First-principles data

Task: estimate the DD-PBE0 result for N_O in a-InGaZnO₄ (cooling rate 3 K/ps) (where the host O had one 1.97 Å bond to Zn and three bonds to In of 2.10, 2.27 and 2.45 Å) (remark: a learned potential made the glass; not checked against measurements, and a related check on crystals missed; one site in one model).
Answer: reaction energy ΔE for V_O (charge 0) + ½N₂ → filled site (charge -1) with E_F at the conduction band minimum (negative if favourable) 0.06 eV and reaction energy ΔE for V_O (charge +2) + ½N₂ → filled site (charge -1) with E_F at the conduction band minimum (negative if favourable) -0.66 eV